LiNb12C9O6 (C2/m); r²SCAN; B_0 131 GPa
orthorhombic In3Al2P5 (Imm2); a search for surface states (r2SCAN) (remark: may differ on a face or cut of like energy); calculated total extent of surface states into the band gap 0.28 eV; calculated extent of occupied surface states into the band gap 0.00 eV; calculated extent of unoccupied surface states into the band gap 0.28 eV